rhombohedral Zr3N4 (zirconium(IV) nitride) (No. 166) | DFT (LDA) | calculated E_g^dir 1.040 eV [experiment: Zr3N4 (cubic (c-Zr3N4), I-43d): band gap = 1.6 eV]
1T-TaS2 (P-3m1), -1.5% uniaxial strain along [11-20] | r²SCAN+D3(BJ) | density of states N(E) averaged over approximately E_F ± 0.2 eV 0.486 states/eV per atom | Fermi velocity averaged over the Fermi surface 5.449 10⁵ m/s | E(ε) − E(0) 2.332 meV/atom | uniaxial stress σ (positive in tension) -2.577 GPa